First-principles data

Calculations on RuNbO4 (space group Cmmm) (-2.4% biaxial strain in the (001) plane) with DFT-PBE yield a longest distance from Ru to its first shell of neighbours of 2.019 Å and a strain normal to the (001) plane of 3.175 %. Calculations on RuCo4Ni2 (space group Cm, monoclinic) ((010) biaxial strain, ε = +0.8%) with DFT-PBEsol yield a longest distance from Ru to its first shell of neighbours of 2.563 Å and a strain normal to the (010) plane of -0.516 %. With DFT-r2SCAN, we obtain for Ru3Cu2NiAl6 (space group Cmmm, orthorhombic) (uniaxially strained by -2.4% along [010]) a longest distance from Ru to its first shell of neighbours of 3.002 Å and a mean transverse strain of 0.600 %. With DFT (LDA), we obtain for Ru2AsS (space group Pmm2) (at 5 GPa) a longest distance from Ru to its first shell of neighbours of 2.909 Å and a change in volume of -2.527 %. With DFT-PBE, we obtain for LiLa2RuO6 (space group P21/c) (+0.75% biaxial strain in the (100) plane) (remark: not the ground state) a longest distance from Ru to its first shell of neighbours of 1.984 Å and a strain normal to the (100) plane of -0.508 %. With DFT-PBEsol, we obtain for OsRuB4 (space group Pmm2, orthorhombic) ((001) biaxial strain, ε = +1%) a longest distance from Ru to its first shell of neighbours of 2.268 Å and a strain normal to the (001) plane of -0.399 %. With DFT-PBE, we obtain for RuB4 (ruthenium tetraboride) (space group Pnnm, orthorhombic) a longest distance from Ru to its first shell of neighbours of 2.356 Å. Calculations on Ru2Al9 (space group P2_1/c, monoclinic) (at p = 1.5 GPa) with DFT-PBE yield a longest distance from Ru to its first shell of neighbours of 2.578 Å and a change in volume of -1.484 %. With DFT (LDA), we obtain for RuCu3Al8 (space group C222, orthorhombic) ((010) biaxial strain, ε = +1%) a longest distance from Ru to its first shell of neighbours of 2.533 Å and a strain normal to the (010) plane of -1.004 %. Calculations on RuAsP (space group Pmn21) with DFT-PBE yield a longest distance from Ru to its first shell of neighbours of 2.518 Å. Calculations on Sr2ZrRuO6 (space group C2/m, monoclinic) (uniaxially strained by +0.75% along [100]) with DFT-PBEsol yield a longest distance from Ru to its first shell of neighbours of 1.977 Å and a mean transverse strain of -0.234 %. Calculations on VRuNb2O8 (space group Immm, orthorhombic) ((001) biaxial strain, ε = +1%) with DFT-PBEsol (remark: doubtful) yield a longest distance from Ru to its first shell of neighbours of 2.050 Å and a strain normal to the (001) plane of -0.460 %.